compound & symmetry & system & theory & remark & surface energy [J/m2] \\
\hline
(010)-oriented monoclinic FrO$_{4}$Rb surface & C2/m & 6.4 Å film & HSE06 & doubtful: it includes the strain energy of another functional's geometry & 0.08 \\